Computed values

* InGaZnO4 with an amorphous structure, O atom (bonded to 2 In and 2 Zn; 2.95 Å from the defect) at interstitial H (charge -1; as a hydroxyl; nearest metals Zn at 2.4 Å, Ga at 2.4 Å, Zn at 2.7 Å, In at 3.1 Å and In at 3.3 Å): HSE06 on r²SCAN geometries (remark: such values missed their lab check; a learned potential made the glass; metals trap two of the electrons, and in HSE06 such forms are almost never as stable as charge +1; includes a lasting rearrangement of the glass) ¹⁷O NMR quadrupolar coupling parameter C_Q -3.05 MHz
* α-quartz SiO2 (space group P3221), Ge on Si's site next to interstitial O, charge 0, C1 symmetry: PBEsol at r²SCAN's lattice length of the defect's O-O bond 1.473 Å